DFT results

## GeS4Se4Si3 (#1)
DFT-LDA results
remark: doubtful: it includes the strain energy of another functional's geometry
energy of mixing from SiSSe and GeSSe in the P21/c structure: -0.253 meV/atom